DFT results

DEVSIM predicts that orthorhombic GaIn$_{2}$P$_{3}$ (Imm2, orthorhombic) (thickness: 1500, lifetime: 10) has an overall tandem photovoltaic conversion efficiency of 35.8 %, a Jsc of the top sub-cell of 22.0 mA/cm² and a Si bottom-cell J$_{sc}$ of 20.7 mA/cm².
DEVSIM predicts that cubic GaP (thickness: 1500, lifetime: 10) has an overall tandem photovoltaic conversion efficiency of 4.6 %, a Jsc of the top sub-cell of 2 mA/cm², a Si bottom-cell J$_{sc}$ of 40.6 mA/cm² and a V$_{oc}$,top of 1.77 V.